crystal & symmetry & system & theory & remark & result \\
\hline
diamond cubic Si & - & nearest-neighbor Te$_\text{Si}$–C$_\text{i}$ pair, net magnetization 0 μB (q = +2), 1 μB (q = +1) & HISS + one-dimensional multiphonon theory with HSE06 coupling & the carrier changes its orbital on the way; such values missed their lab check badly, and real capture can be far faster & direct multiphonon hole capture cross-section at 300 K, charge state +1 6e-20 cm² \\
monoclinic HfO$_2$ & P2$_1$/c & nearest-neighbor Ti$_\text{Hf}$–N$_\text{i}$ pair, spin state with total moment 0 μB for defect charge +3 and 1 μB for defect charge +2, metastable form of the defect at charge +2 & HISS + one-dimensional multiphonon theory with HSE06 coupling & it has rearranged away from the named sites; other routes probably dominate; depends on where the coupling is taken; such values missed their lab check badly, and real capture can be far faster & electron capture cross section by direct multiphonon emission at 300 K for the defect in charge state +3 1.4e-22 cm² \\
4H-CSi & - & nearest-neighbor S$_\text{C}$–V$_\text{C}$ pair, hk configuration on C sites, total magnetic moment 1 μ_B for q = +3 and 0 μ_B for q = +2 & r2SCAN + one-dimensional multiphonon theory with HSE06 coupling & the pair isn't bound at some charges; the repulsion is overstated; such values missed their lab check badly, and real capture can be far faster & direct multiphonon hole capture cross-section at 300 K, charge state +2 5.8e-20 cm² \\
β-Ga2O3 & C2/m & N on O's site next to a vacancy of Ga, on the Ga site with 4 O neighbours at a mean 1.84 Å and the O site with 3 Ga neighbours at a mean 1.87 Å, net spin 2 μB at charge 0 and 1 μB at charge -1 & HISS + one-dimensional multiphonon theory with HSE06 coupling & one charge is never the lowest (negative U); such values missed their lab check badly, and real capture can be far faster & electron capture cross section by direct multiphonon emission at 300 K for the defect in charge state 0 1.2e-15 cm² \\
bixbyite O$_3$Sc$_2$ & - & N$_\text{O}$, spin state with total moment 1 μB for defect charge +4 and 2 μB for defect charge +3, metastable form of the defect at charge +4 & DD-r2SCAN + one-dimensional multiphonon theory with HSE06 coupling & may be a broken-symmetry spin state; one charge is never the lowest (negative U); an unsure charge correction; the carrier changes its orbital on the way; from an extrapolated curve; the repulsion is overstated; such values missed their lab check badly, and real capture can be far faster & direct multiphonon hole capture cross-section at 300 K, charge state +3 1.7e-22 cm² \\
B1 MgO & - & Cu$_\text{Mg}$, net magnetization 2 μB (q = +1), 1 μB (q = 0) & r2SCAN + one-dimensional multiphonon theory with HSE06 coupling & from an extrapolated curve; other routes probably dominate; such values missed their lab check badly, and real capture can be far faster & direct multiphonon hole capture cross-section at 300 K, charge state 0 2e-19 cm² \\
wurtzite GaN & P63mc & interstitial Ta, net spin 1 μB at charge +4 and 0 μB at charge +3, in a metastable form at charge +4 & r2SCAN + one-dimensional multiphonon theory with HSE06 coupling & the same atoms are lower as another defect; an unsure charge correction; other routes probably dominate; the repulsion is overstated; such values missed their lab check badly, and real capture can be far faster & direct multiphonon hole capture cross-section at 300 K, charge state +3 2.1e-24 cm² \\
InGaZnO4 & P2/m & Sn on In's site next to Zn on Ga's site, with its cations ordered, on the In site with 6 O neighbours at a mean 2.19 Å, net spin 1 μB at charge +1 and 0 μB at charge 0 & HSE06 + one-dimensional multiphonon theory & other routes probably dominate; such values missed their lab check badly, and real capture can be far faster & electron capture cross section by direct multiphonon emission at 300 K for the defect in charge state +1 2.5e-22 cm²; electron capture cross section by direct multiphonon emission at 150 K for the defect in charge state +1 9.2e-24 cm²; electron capture cross section by direct multiphonon emission at 450 K for the defect in charge state +1 3.1e-21 cm²; electron capture coefficient C$_n$ at 300 K by direct multiphonon capture, initial charge state +1 5.8e-15 cm³/s; E$_a$ of the electron capture cross section around 300 K, defect initially in charge state +1 0.16 eV \\